* trigonal BaGaAl in P3m1, no. 156, $\mathrm{Ba_{i}}$ (q = 0), pure-element reservoirs, 54-atom supercell: N12 (remark: doubtful: it includes the strain energy of another functional's geometry) formation energy E$_{f}$ 1.08 eV
* Ca4Ag3Bi8 in P-4m2, neutral Bi-on-Ag antisite (site 2 of 3), 30-atom cell, from the pure elements: PET-OMAD-S (machine-learned potential) formation energy E$_{f}$ 0.58 eV
* tetragonal NiCu$_{5}$In$_{2}$ in P4/mmm, no. 123, $\mathrm{V_{In}}$ (q = 0) (next to 12 Cu), pure-element reservoirs, 32-atom supercell: HSE06 (remark: doubtful: it includes the strain energy of another functional's geometry) formation energy E$_{f}$ 1.24 eV
* trigonal Hf$_{3}$TaSe$_{8}$ in P$\bar{3}$m1, no. 164, $\mathrm{Ta_{i}}$ (q = 0), pure-element reservoirs, 36-atom supercell: r2SCAN+D3(BJ) formation energy E$_{f}$ 1.19 eV
* orthorhombic Ga$_{2}$Al$_{5}$BAs$_{8}$ in Fmm2, no. 42, $\mathrm{Al_{As}}$ (q = 0) (site 1 of 4), pure-element reservoirs, 32-atom supercell: HSE06 (remark: doubtful: it includes the strain energy of another functional's geometry) formation energy E$_{f}$ 3.79 eV
* monoclinic CsAgAu$_{2}$Se$_{2}$ in C2/m, no. 12, $\mathrm{V_{Ag}}$ (q = 0), pure-element reservoirs, 36-atom supercell: r2SCAN+D3(BJ) (remark: doubtful: it includes the strain energy of another functional's geometry) formation energy E$_{f}$ 1.02 eV
* rhombohedral Ti$_{4}$Rh$_{3}$ in R$\bar{3}$, no. 148, $\mathrm{Rh_{Ti}}$ (q = 0) (next to 7 Rh and 1 Ti), 28-atom host supercell, Rh-rich regime: SevenNet-l3i5 (machine-learned potential) formation energy E$_{f}$ -1.42 eV
* W3Mo3Pt2 in P-4m2, neutral Pt vacancy (next to 8 Mo and 4 W), 32-atom cell, from the pure elements: PET-OMAD-S (machine-learned potential) formation energy E$_{f}$ 4.10 eV
* monoclinic Sr$_{2}$Pd$_{4}$As$_{3}$ in C2, no. 5, $\mathrm{B_{i}}$ (q = 0), pure-element reservoirs, 36-atom supercell: SG4 (remark: doubtful: it includes the strain energy of another functional's geometry) formation energy E$_{f}$ 0.52 eV
* Sn2Ge6Se7Te in Pm, neutral Te interstitial, 32-atom cell, from the pure elements: PET-OMat-S (machine-learned potential) (remark: doubtful: it includes the strain energy of another functional's geometry) formation energy E$_{f}$ 2.13 eV
* monoclinic Cu$_{4}$Te$_{2}$S in P2$_{1}$/m, no. 11, $\mathrm{N_{i}}$ (q = 0), pure-element reservoirs, 28-atom supercell: PBEsol formation energy E$_{f}$ 1.93 eV
* rhombohedral BeHg$_{6}$Te$_{7}$ in R3, no. 146, $\mathrm{Te_{i}}$ (q = 0), pure-element reservoirs, 28-atom supercell: PET-OMat-S (machine-learned potential) formation energy E$_{f}$ 1.35 eV
* glaserite-type K$_{3}$NaMo$_{2}$O$_{8}$ in P$\bar{3}$m1, no. 164, $\mathrm{V_{O}}$ (q = 0) (2-fold site), pure-element reservoirs, 42-atom supercell: LDA (remark: doubtful: it includes the strain energy of another functional's geometry) formation energy E$_{f}$ 4.98 eV
* orthorhombic ordered CdS$_{0.5}$Se$_{0.5}$ in Pmm2, no. 25, $\mathrm{V_{Cd}}$ (q = 0) (site 6 of 6), pure-element reservoirs, 32-atom supercell: PET-OMat-S (machine-learned potential) formation energy E$_{f}$ 3.16 eV
* trigonal CoAl$_{11}$ in P$\bar{3}$m1, no. 164, $\mathrm{B_{i}}$ (q = 0), 48-atom host supercell, Co-rich regime: r²SCAN (remark: doubtful) formation energy E$_{f}$ 1.15 eV
* tetragonal Pd$_{3}$Ge in I4/mcm, no. 140, $\mathrm{V_{Ge}}$ (q = 0), 32-atom host supercell, Ge-rich regime: PBEsol formation energy E$_{f}$ 3.13 eV
* trigonal La$_{2}$Pd$_{3}$Zn$_{6}$ in P31m, no. 157, $\mathrm{V_{La}}$ (q = 0), pure-element reservoirs, 33-atom supercell: r2SCAN+SOC (remark: doubtful: it includes the strain energy of another functional's geometry) formation energy E$_{f}$ 3.61 eV
* tetragonal TiNb$_{2}$ in I4/mmm, no. 139, $\mathrm{V_{Ti}}$ (q = 0), 27-atom host supercell, Nb-rich regime: PBEsol formation energy E$_{f}$ 2.49 eV
* trigonal ZrSn$_{2}$O$_{6}$ in P$\bar{3}$1m, no. 162, $\mathrm{V_{O}}$ (q = 0), pure-element reservoirs, 27-atom supercell: PBEsol formation energy E$_{f}$ 4.01 eV
* AuAg8In3 in P3m1, neutral Au-on-Ag antisite (site 7 of 8), 48-atom cell, from the pure elements: PBEsol formation energy E$_{f}$ -0.16 eV
* tetragonal Nb$_{14}$ZnSn in P4/mmm, no. 123, $\mathrm{V_{Nb}}$ (q = 0) (site 5 of 5), pure-element reservoirs, 32-atom supercell: PET-OMAD-S (machine-learned potential) formation energy E$_{f}$ 2.27 eV
* Ga5AlP2Sb4 in P1, neutral Ga vacancy (site 3 of 3), 24-atom cell, from the pure elements: HSE06 (remark: doubtful: it includes the strain energy of another functional's geometry) formation energy E$_{f}$ 3.21 eV
* triclinic Nb$_{2}$Ru$_{3}$Ni$_{3}$Al$_{4}$ in P1, no. 1, $\mathrm{Ru_{Ni}}$ (q = 0) (site 2 of 3), pure-element reservoirs, 36-atom supercell: r2SCAN+rVV10 formation energy E$_{f}$ -0.51 eV
* tetragonal Ca$_{4}$Pd$_{2}$N in I4/mmm, no. 139, $\mathrm{V_{N}}$ (q = 0), pure-element reservoirs, 35-atom supercell: PBEsol formation energy E$_{f}$ 1.50 eV
* hexagonal CaInGe in P6$_{3}$/mmc, no. 194, $\mathrm{Ca_{In}}$ (q = 0), pure-element reservoirs, 36-atom supercell: r²SCAN formation energy E$_{f}$ 0.31 eV
* Ni4CuIn in F-43m, neutral In vacancy, 24-atom cell, from the pure elements: PBEsol (remark: not the ground state; doubtful) formation energy E$_{f}$ 2.99 eV
* monoclinic KCN$_{4}$HO$_{5}$ in Cc, no. 9, $\mathrm{V_{N}}$ (q = 0) (site 3 of 4), pure-element reservoirs, 24-atom supercell: LAK (remark: doubtful: it includes the strain energy of another functional's geometry) formation energy E$_{f}$ 1.84 eV
* monoclinic Co$_{2}$Ni$_{2}$GeSi$_{3}$ in Pm, no. 6, $\mathrm{V_{Si}}$ (q = 0) (next to 4 Co, 2 Ge and 2 Ni), pure-element reservoirs, 32-atom supercell: PET-OMat-S (machine-learned potential) formation energy E$_{f}$ 2.60 eV
* monoclinic Y$_{6}$Ge$_{3}$Se$_{2}$Te in C2/m, no. 12, $\mathrm{V_{Y}}$ (q = 0) (next to 3 Ge, 2 Se and 1 Te), pure-element reservoirs, 36-atom supercell: r²SCAN formation energy E$_{f}$ 5.04 eV
* Pt9AuCu2 in P4/mmm, neutral Au vacancy, 48-atom cell, from the pure elements: MACE-MPA-0 (machine-learned potential) formation energy E$_{f}$ 0.75 eV
* tetragonal Hf$_{3}$RuCu$_{2}$ in P4/mmm, no. 123, $\mathrm{Ru_{Cu}}$ (q = 0), pure-element reservoirs, 24-atom supercell: PET-OMAD-S (machine-learned potential) formation energy E$_{f}$ -1.20 eV
* tetragonal La$_{8}$Si$_{5}$As in I$\bar{4}$, no. 82, $\mathrm{V_{La}}$ (q = 0) (site 1 of 2), pure-element reservoirs, 28-atom supercell: PBEsol formation energy E$_{f}$ 3.00 eV